Calculations on an isolated sheet of B₂C₈CuN₈ with r2SCAN+D4 yield a conduction band minimum below the vacuum level of 7.40 eV.
With hybrid DFT (HSE06), we obtain for Hg₂S₄Si (100) (space group I4̄2m, No. 121) (8.7 Å thick film) a conduction band minimum below the vacuum level of 4.05 eV.
With HISS, we obtain for O₈Ru₃Sr₂ (110) (space group C2/m, No. 12) (16.2 Å thick film) (remark: doubtful: this k-mesh is coarse for a metal) a conduction band minimum below the vacuum level of 2.66 eV.
With DFT (r2SCAN), we obtain for a slab model of the (112̄0) surface of AsBiHg (ca. 8 Å thick, outermost mercury exchanged for cadmium) a conduction band minimum below the vacuum level of 3.74 eV.
With revTPSS, we obtain for the (10-10) surface of K2HfH6 (space group P-62m) (5.4 Å film) a conduction band minimum below the vacuum level of 0.62 eV.
With sX-LDA, we obtain for an isolated sheet of Al₂Mg₂S₃Te₂ (space group P3̄m1, No. 164) (2 layers thick) a conduction band minimum below the vacuum level of 3.17 eV.
Calculations on the (001) surface of Bi2O2S (space group Pnnm) (9.5 Å film) with DFT-LDA yield a conduction band minimum below the vacuum level of 4.54 eV.
With r2SCAN+D3(BJ)-ATM, we obtain for an isolated sheet of Pd₃S₈V₂ (space group P3̄m1, No. 164) (3 layers thick) a conduction band minimum below the vacuum level of 5.50 eV.